Calculated properties

## orthorhombic scandium bismuth telluride Sc3BiTe2 (space group Immm), (001) slab, 18.6 Å thick film
r²SCAN+SOC results
workfunction: 3.13 eV

## monoclinic intermetallic Mn2Fe3Co2 (space group C2/m), (110) slab, 3.8 Å thick film
DFT (PBEsol) results
workfunction: 4.80 eV

## tetragonal intermetallic V8Au (space group I4/mmm), (110) slab, 18.8 Å thick film
HISS results
workfunction: 4.56 eV

## NbMoS2Se2 (space group Cm), sheet, 2 layers
HSEsol results
remark: doubtful
workfunction: 5.84 eV

## Ru3RhAl4 (space group P4/mmm), (110) surface, 4.2 Å film
SOGGA results
workfunction: 4.78 eV

## orthorhombic intermetallic NbW4Mo (space group Amm2), (110) slab, 7.8 Å thick film
hybrid DFT (HSE06) results
workfunction: 4.21 eV

## hexagonal intermetallic RhZn2Ga (space group P63/mmc), (0001) slab, 11.9 Å thick film
hybrid DFT (HSE06) results
remark: doubtful
workfunction: 4.17 eV

## HfVGa, (100) film, about 9 Å thick (on the ordered crystal's own axes), with In for the outermost Ga
optB86b-vdW results
workfunction: 4.23 eV

## monoclinic gold gallium antimonide Au8Ga2Sb (space group C2/m), (110) slab, 7.5 Å thick film
rev-vdW-DF2 results
remark: doubtful: the cells may differ in a second way, such as a distortion that only some of them made, so their differences needn't come from the stated change
workfunction: 4.90 eV

## tetragonal intermetallic Sc2ZrIn (space group I4/mmm), (100) slab, 10.9 Å thick film
hybrid DFT (HSE06) results
workfunction: 3.46 eV

## cubic intermetallic ScPdCuSn (space group F-43m), (110) slab, 9.1 Å thick film
HSEsol results
workfunction: 4.22 eV

## trigonal HfNbCN (space group P3m1), (11-20) slab, 6.2 Å thick film
DFT (PBEsol) results
workfunction: 3.94 eV